DFT results

TaNb2CN2 (P-6m2), Cl substituting for N (next to 3 Nb and 3 Ta), 1 in 16
functional: r²SCAN
remark: doubtful: two programs disagree under PBEsol
ΔE_sub: 5.47 eV

CdMg2N2 (No. 139)
functional: PET-OMAD-S (machine-learned potential)
volume per atom: 12.8 Å³/atom

As3B5Sb2(100) (No. 5), 15.7 Å thick layer
functional: GGA-PBEsol
ionization potential: 5.28 eV

In2NP (No. 8)
functional: r²SCAN
theoretical gap between the highest occupied and lowest unoccupied levels: 0.000 eV

Fe5GaGeMn (No. 38)
functional: SevenNet-0 (machine-learned potential)
Θ_D (elastic): 325.4 K

In3Sr2 (No. 12), silver at the indium position (9-fold site), 1 out of 18
functional: HSE06
remark: doubtful: it includes the strain energy of another functional's geometry
ΔE_sub: 0.33 eV

ordered Hf0.5Zr0.5GeAs (No. 99)
functional: SCAN+rVV10
density of states within about 0.4 eV of the Fermi energy: 0.323 states/eV per atom

Mn11Si5 (Pm-3m), Al substituting for Si (site 1 of 3), 1 in 10
functional: GGA-PBEsol
remark: doubtful
density of states within about 0.4 eV of the Fermi energy: 1.034 states/eV per atom
spin polarization around the Fermi energy: 58.82 %
net spin magnetic moment per cell: 2.163 μ_B
highest spin moment of any atom: 2.180 μ_B